First-principles data

Within r2SCAN+rVV10, the band of the C-C stretch of CH bonded to two C and Ru (the lower in wavenumber of 2 such; one mode per cell) at the reacting site after the step O-H* + RuCpEt(CO)2 → O-Ru(C5H5)(CO)2* + C2H6 on hydroxylated (101) face of α-cristobalite SiO2 with 4.9 OH nm⁻² present as single silanols (1.6 nm² supercell) (remark: the product may have lower forms) is found to have a mean internuclear distance r of the bonds taking part in the stretch of 1.426 angstrom and a longitudinal Cartesian force constant between the bonded atoms of 28.0 eV/Å².